compound  symmetry  case  theory  remark  result
ZrO₂:Ce (Pca2₁, Ce on 6.25% of cation sites)  -  relaxed lattice parameters and positions (zero stress), one Zr₃₀Ce₂O₆₄ SQS, no configurational averaging  r2SCAN+rVV10  -  mean Born dynamical charge of Ce 5.54 e; mean Born dynamical charge of Zr 5.41 e; mean Born dynamical charge of O -2.71 e
gas-phase reaction ScCl2(OtBu) → ScCl2 + OtBu  -  -  ωB97M(2)//PBE0-D3(BJ)  not checked against measurements  enthalpy of bond dissociation at 298 K 504.6 kJ mol⁻¹
H₂O(ads) on clean Al(111)  -  0.91 intact molecules per nm²  r2SCAN+rVV10  -  work function change upon adsorption -0.56 eV
α-germanium(II) telluride  -  substitutional vanadium on the germanium site, using elemental reference phases for the atomic chemical potentials  rev-vdW-DF2 with HSE06 band edges  not checked against measurements  formation energy (E_F = E_g/2) 0.37 eV; equilibrium charge state for a mid-gap Fermi level 0.00 e
Pb_Cu substitutional defect at the Σ5(210)[001] STGB in fcc Cu  -  GB coverage: 1 Pb/(0.14 nm²), loading: tension along the GB normal, T: 0 K, lateral lattice: fixed, bicrystal: 30 sites, min. width: 3.6 Å, GB spacing: 12 Å  r2SCAN  not checked against measurements; usually a few % past an instability  maximum normal stress in a first-principles tensile test 9.1 GPa
β-gallium sesquioxide  No. 12  S_{O} defect, 3-coordinated O site shared by two Ga octahedra, 1×10²⁰ uncharged defects per cm³  HSE06 (partly with r2SCAN force constants) + T-matrix and Boltzmann transport  the same calculation in r2SCAN missed its lab check; the longest shear waves are probably too slow  average rate of phonon scattering by defects at 1 THz from bond-stiffness changes alone 0.076 ns⁻¹
amorphous HfO₂ film surface carrying 6.7 fluorine atoms per nm²  -  ligand transfer F* + Zn(CH3)2 → CH3* + ZnF(CH3), which hands CH3 to a top Hf atom (originally bonded to 5 F and 1 O), A = 1.19 nm² per surface cell  ωB97M-V//r2SCAN+rVV10  not checked against measurements; one patch of a glass that a learned potential made; the surface is metastable, as it has a lower form  binding energy of the reactant on the surface before reaction (negative if bound) -0.96 eV; net reaction energy including product desorption, relative to the separated reactants 1.16 eV; final-state energy before desorption, relative to the separated reactants 0.00 eV; ΔE_des of the gaseous product 1.16 eV
amorphous phase of In-Ga-Zn-O with 1:3:6 cation stoichiometry  -  O atom (bonded to 1 In and 3 Zn at 1.96 to 2.23 Å), melt-quench model no. 2, without defects  r2SCAN with semicore states  such values missed their lab check; a learned potential made the glass  C_Q (e²qQ/h) of ¹⁷O -2.73 MHz
a-Si₂N₂O  -  one H2O molecule, bottleneck of one cell, ring = 6 Si + 3 N + 3 O, d(bottleneck center–nearest atom) = 1.4 Å in the unperturbed host, guest–host d_min = 1.47 Å for H···O  r2SCAN+rVV10  not checked against measurements; a learned potential made the glass; for the intact gas, which may also react with the glass  permeation barrier (highest point on the lowest-barrier path through the glass, relative to the free gas) 4.40 eV; migration energy E_m (deepest site to the peak of the lowest-barrier path across the glass) 5.04 eV; zero-point energy correction to the permeation barrier 0.16 eV
amorphous In2O3  -  In atom (with a share of the trapped electrons; neighbours O at 2.07, 2.18, 2.21 and 2.30 Å; nearest metal In at 2.97 Å; 4.66 Å from the defect) at interstitial H (charge -1; as a hydroxyl; nearest metals In at 2.4 Å, In at 2.5 Å, In at 2.6 Å, In at 2.8 Å and In at 3.1 Å)  r2SCAN  not checked against measurements; a learned potential made the glass; the structure isn't a minimum in HSE06; metals trap two of the electrons, and in HSE06 such forms are almost never as stable as charge +1; includes a lasting rearrangement of the glass; without the cell's charged background, about 0.2 eV higher per unit of positive charge; with the core hole its sign may differ  initial-state contribution to the In 1s binding energy shift from the average over In atoms in the defect-free film 0.46 eV; ΔE_B(In 1s, initial state) with respect to the same site in the defect-free cell 0.37 eV
formation of [Ni(C₂O₄)₂(H₂O)₂]²⁻ from [Ni(C₂O₄)(H₂O)₄] and C₂O₄²⁻ with release of 2 H₂O in aqueous solution  -  ligand, in any protonation state: oxalate  r2SCAN-D4/SMD//B3LYP-D4 with no outer waters  the same calculation in ωB97M-V/SMD missed its lab check; the method's mean absolute error on like measurements is 8.8 log units  log K for binding at 25 °C 10.8
In-doped wurtzite Al₀.₆₇Sc₀.₃₃N with In on 4.17% of cation sites  -  relaxed lattice parameters and positions (zero stress), one Al₃₀Sc₁₆In₂N₄₈ SQS, no configurational averaging  r2SCAN  not checked against measurements  a 3.280 Å; unit-cell edge c 5.048 Å
lanthanum disilicide  No. 141  off-center Cl on the La site  PBEsol  not checked against measurements  relative formation energy of Cl (most stable site = 0) under extreme La-rich conditions, at which a native defect forms at no energy cost 2.86 eV; relative formation energy of Cl (most stable site = 0) under extreme Si-rich conditions, at which a native defect forms at no energy cost 0.00 eV; relative formation energy of Cl (most stable site = 0) at chemical potentials midway between the two limits 0.67 eV
Ge (Fd-3m) with B on 1.56% of the Ge sites (6.8×10²⁰ cm⁻³)  -  periodic array of neutral dopants, at the undoped r2SCAN lattice, conduction band edge taken at L  r2SCAN  the same calculation in HSE06 missed its lab check  relative change in the optical effective mass due to spin-orbit coupling for the undoped host at the same hole density in the rigid-band approximation 14 %
organosilicate glass (SiCOH) with two methyl groups to three Si (modelled as Si27C18O45H54)  -  reaction Si-O + HCl → Si-Cl + H-O of one molecule with one Si-O bond, at one 1.62 Å bond picked as typical, with the attacked Si bonded to 4 O, and the leaving O to 2 Si at an angle of 145° to the bond  r2SCAN on r2SCAN+rVV10 geometries  the same calculation in r2SCAN+rVV10 missed its lab check on reaction energies; the glass is a bond-switching model  energy of the product minus that of the free molecule plus the empty glass 0.77 eV
an O vacancy near the interface of Al2O3 on Al0.25Ga0.75N(0001)  -  3.0 Å into the amorphous Al2O3 from interface 1, the Ga face, (0001), of Al0.25Ga0.75N against Al2O3, at a site bonded to 4 Al  r2SCAN  one site in one model; the same calculation in HSE06 missed its lab check  +1/0 CTL relative to the Al₀.₂₅Ga₀.₇₅N VBM 2.82 eV
diamond cubic Si  Fd-3m  F on Si's site, neutral, 1 unpaired electron, F relaxed off the site, like an interstitial beside a vacancy, 1e20 defects/cm³  PBEsol (partly with r2SCAN force constants) + T-matrix and Boltzmann transport  the same calculation in r2SCAN missed its lab check; leaves out scattering by the defect's spin or reorientation; rough, as its spin state depends on the k-points; rough, as an atom is too loosely held to be harmonic  average rate of phonon scattering by defects at 1 THz from bond-stiffness changes alone 2.3 ns⁻¹; average rate of phonon scattering by defects at 1.5 THz from bond-stiffness changes alone 110 ns⁻¹; average rate of phonon scattering by defects at 2 THz from bond-stiffness changes alone 130 ns⁻¹; average rate of phonon scattering by defects at 3 THz from bond-stiffness changes alone 160 ns⁻¹; average rate of phonon scattering by defects at 4 THz from bond-stiffness changes alone 130 ns⁻¹; average rate of phonon scattering by defects at 6 THz from bond-stiffness changes alone 140 ns⁻¹
(2×2)-O/Ru(0001) (0.25 ML, hcp hollow)  -  Cl atom (bonded to Si, and to Ru of the surface; Cl-Si 2.39 Å, Cl-surface Ru 2.41 Å; one of 2 alike) of intact adsorbed Si2Cl6, areal coverage of 0.99 per square nanometer  r2SCAN ΔSCF on r2SCAN+rVV10 geometries  its lab check passed, but had no case like this; at best metastable, as a reacted form is lower  binding energy E_b of the chlorine 2p3/2 level with respect to the Fermi energy after calibration to one experimental line 198.26 eV
V_O in amorphous In-Ga-O (In:Ga = 1:5 at. ratio)  -  180-atom supercell, sample 3, E_F at the CBM, referenced to ½O₂  DD-PBE0  a learned potential made the glass; not checked against measurements; corrected for the glass's own relaxation  combined formation (lowest) and long-range migration energy, E_f + E_b, in the +2 charge state 5.48 eV
the reaction CH2CNCH2* → CH2CN* + CH2* on Si-terminated NiSi2(111)  -  -  rev-vdW-DF2  not checked against measurements  reaction energy with each species adsorbed separately 0.07 eV
reaction cyclo[C(C)CCHCHCH]* → cyclo[CCCHCHCH]* + C* on Al/Ni-terminated NiAl(110)  -  -  harmonic transition-state theory on r2SCAN+rVV10//rev-vdW-DF2  the same calculation in rev-vdW-DF2 missed its lab check on barriers  log₁₀ of the forward rate constant k_f (s⁻¹) at 200 °C 4.1; log₁₀ of the forward rate constant k_f (s⁻¹) at 300 °C 5.7; log₁₀ of the forward rate constant k_f (s⁻¹) at 400 °C 6.8; log₁₀(k_−1/s⁻¹), reverse step, per site with θ = 1 for each reacting adsorbate, T = 300 °C 5.8
L12 TaRh₃  -  r2SCAN-relaxed structure  PBEsol + Boltzmann transport with a constant relaxation time  the same calculation in r2SCAN missed its lab check on Hall coefficients for a constant mean free path  ordinary low-field Hall coefficient R_H at 295 K (negative for electrons) 2.65 ×10⁻¹⁰ m³/C
coherent epitaxial Pd film on Ta(110)  -  -  r2SCAN+rVV10  -  lower principal misfit strain (positive if stretched) (against its own fcc (111)) -2.2 %; higher principal misfit strain (positive if stretched) (against its own fcc (111)) 19.7 %; in-plane misfit strain with respect to bcc (110) of the same atomic volume (positive in tension) 6.7 %
borophosphosilicate glass with three B and two P to 14 Si (modelled as Si28B6P4O75)  -  one CO molecule, at one cell's bottleneck, in a ring of 5 Si, 1 B, 1 P and 7 O atoms, centred 2.03 Å from the nearest atom of the undisturbed glass, closest contact C to O 2.41 Å, at the transition state  r2SCAN+rVV10  the glass is a bond-switching model  highest harmonic frequency of the guest (host atoms fixed) 2120 cm-1; 2nd highest harmonic frequency of the guest (host atoms fixed) 330 cm-1; 3rd highest harmonic frequency of the guest (host atoms fixed) 250 cm-1; 4th highest harmonic frequency of the guest (host atoms fixed) 190 cm-1; 5th highest harmonic frequency of the guest (host atoms fixed) 160 cm-1
gas-phase ion-pair formation e⁻ + Ti(MeCp)F3 → Ti(MeCp)F2⁺ + F⁻ + e⁻  -  -  ωB97M-V//ωB97X-D3(BJ)  not checked against measurements  reaction threshold energy from thermochemistry at 0 K 9.54 eV
amorphous In-Ga oxide (In:Ga = 1:2)  -  Ga atom (neighbours O at 1.83, 1.84 and 1.90 Å; H at 1.79 Å; nearest metal Ga at 2.97 Å; 1.79 Å from the defect) with the most spin in its sphere at an O vacancy holding two H (charge +1; as H2; the missing O was bonded to 4 Ga; nearest metals Ga at 1.9 Å, Ga at 2.2 Å, Ga at 2.3 Å, Ga at 2.3 Å and Ga at 3.3 Å)  LAK on r2SCAN geometries  not checked against measurements; a learned potential made the glass; the isotropic part lacks core polarization; this form is never the stable one in HSE06  ⁶⁹Ga Fermi-contact hyperfine constant 1824 MHz; smallest-magnitude principal value of the ⁶⁹Ga hyperfine tensor 1753 MHz; principal value of A(⁶⁹Ga) with the second-largest magnitude 1756 MHz; principal ⁶⁹Ga HFCC (largest in magnitude) 1962 MHz
vacancy-compensated Ca-doped wurtzite Al₀.₆₇Sc₀.₃₃N (Ca on 6.25% of cation sites, vacancies on 2.08% of N sites)  -  cell relaxed to zero stress, single Al₂₉Sc₁₆Ca₃N₄₇ SQS, all units switched together via the layered hexagonal phase  HSE06 on r2SCAN+rVV10 geometries  not checked against measurements  polarization reversal barrier 70.8 meV per formula unit
V + Ir system (two neutral atoms in free space)  -  lowest-energy electronic state found  scalar-relativistic r2SCAN  -  ε_HOMO(R = 1.3 Å) -3.41 eV; ε_HOMO(R = 1.4 Å) -3.53 eV; ε_HOMO(R = 1.5 Å) -3.64 eV; ε_HOMO(R = 1.6 Å) -3.75 eV; ε_HOMO(R = 1.8 Å) -3.80 eV
OH-terminated amorphous Al₂O₃ (7.2 OH nm⁻²)  -  reaction MoCl5 → MoCl4* + Cl* at a full inhibitor layer of methanethiol (bound by MeSH + OH* → CH3S* + H2O; 4.5 per nm²), slab cell with a surface area of 1.11 nm²  rev-vdW-DF2//r2SCAN+rVV10  not checked against measurements; in the adsorbed product the ligand only bridges to the surface; one patch of a glass that a learned potential made; the slab has a lower form  reaction energy from the separated reactants to the adsorbed products 0.59 eV
gas-phase reaction e + SeO₂Cl₂ → SeO₂Cl + Cl⁺ + 2e  -  -  B2GP-PLYP-D3(BJ)//ωB97X-D3(BJ)  not checked against measurements  reaction threshold energy from thermochemistry at 0 K 14.83 eV
half-Heusler MgCuSn  -  -  r2SCAN + Boltzmann transport with electron-phonon scattering  this method missed its lab check  phonon contribution to the electrical resistivity at 295 K 5.77 μΩ-cm; electron mean free path λ at 295 K, from the ρλ product and the phonon-limited resistivity 18.5 nm
amorphous InGaZnO₄  -  In atom (bonded to 6 O; 3.61 Å from the defect) at an O vacancy (charge +2; the missing O was bonded to 3 In and 1 Ga; nearest metals In at 2.1 Å, Ga at 2.3 Å, In at 2.5 Å, In at 3.0 Å and Ga at 3.3 Å)  r2SCAN  such values missed their lab check, which had only other elements; a learned potential made the glass; includes a lasting rearrangement of the glass  ¹¹⁵In C_Q 200 MHz; asymmetry parameter of the nuclear quadrupole interaction 0.56